Computed values

- AlN, Ta$_{Al}$ defect, charge 0, spin 1, about C3v symmetry, nucleus: Al with 4 N at 1.89 to 1.97 Å, 4.62 Å from the atom with the most spin: DD-PBE0 on HSE06 geometries ²⁷Al quadrupolar coupling constant 5.83 MHz, Voronoi spin population of the atom 0.003 electrons